{"compound": "cadmium fluoride CdF2", "space_group": "P42/mnm", "system": "(001) biaxial strain, ε = +2.4%", "method": "GGA-PBEsol", "strain energy per atom [meV atom⁻¹]": 4.149, "⟨σ∥⟩ (tension positive) [GPa]": 2.097}
{"compound": "BrInO", "space_group": "Pmmn", "system": "uniaxial strain ε = +3% along [010]", "method": "vdW-DF-cx", "strain energy per atom [meV atom⁻¹]": 4.767, "uniaxial stress (tension positive) [GPa]": 2.290}
{"compound": "tantalum oxide Ta2O5", "space_group": "Pmmn", "system": "uniaxial strain ε = -1.5% along [001]", "method": "GGA-PBE", "strain energy per atom [meV atom⁻¹]": 4.617, "uniaxial stress (tension positive) [GPa]": -8.155}
{"compound": "CoNiSi4", "space_group": "R-3m", "system": "+1% uniaxial strain along [1-100]", "method": "SevenNet-0 (machine-learned potential)", "strain energy per atom [meV atom⁻¹]": 0.217, "uniaxial stress (tension positive) [GPa]": 0.519}
{"compound": "aluminum nitride AlN", "system": "uniaxial strain ε = -0.8% along [11-20]", "method": "MEAM (force field)", "strain energy per atom [meV atom⁻¹]": 0.401, "uniaxial stress (tension positive) [GPa]": -1.579}
{"compound": "hafnium zirconium carbide HfZr3C4", "space_group": "C2/m", "system": "(010) biaxial strain, ε∥ = +3%, ε⊥ = 0", "method": "SevenNet-l3i5 (machine-learned potential)", "strain energy per atom [meV atom⁻¹]": 37.44, "⟨σ∥⟩ (tension positive) [GPa]": 14.40}
{"compound": "kotoite (B2Mg3O6)", "system": "(010) biaxial strain, ε = -0.75%", "method": "PET-MAD-S 1.6 (machine-learned potential)", "strain energy per atom [meV atom⁻¹]": 1.086, "⟨σ∥⟩ (tension positive) [GPa]": -2.520}
{"compound": "HfN4Si2", "space_group": "Pm", "system": "uniaxial strain ε = -3% along [010]", "method": "GFN1-xTB (tight binding)", "strain energy per atom [meV atom⁻¹]": 9.557, "uniaxial stress (tension positive) [GPa]": -8.332}
{"compound": "2H-CSi", "system": "(0001) biaxial strain, ε = +1%", "method": "GGA-PBEsol", "strain energy per atom [meV atom⁻¹]": 3.753, "⟨σ∥⟩ (tension positive) [GPa]": 5.774}
{"compound": "BaN8Si6", "space_group": "Imm2", "system": "(100) biaxial strain, ε = +0.5%", "method": "MACE-MPA-0 (machine-learned potential)", "strain energy per atom [meV atom⁻¹]": 0.618, "⟨σ∥⟩ (tension positive) [GPa]": 1.615}
{"compound": "indium aluminum oxide In3AlO6", "space_group": "R3", "system": "(0001) biaxial strain, ε = -0.8%", "method": "PET-OMat-S (machine-learned potential)", "strain energy per atom [meV atom⁻¹]": 1.748, "⟨σ∥⟩ (tension positive) [GPa]": -2.915}
{"compound": "indium gallium nitride InGaN2", "space_group": "P3m1", "system": "uniaxially strained by +1.5% along [1-100], zero transverse strain", "method": "GFN1-xTB (tight binding)", "strain energy per atom [meV atom⁻¹]": 1.454, "uniaxial stress (tension positive) [GPa]": 2.016}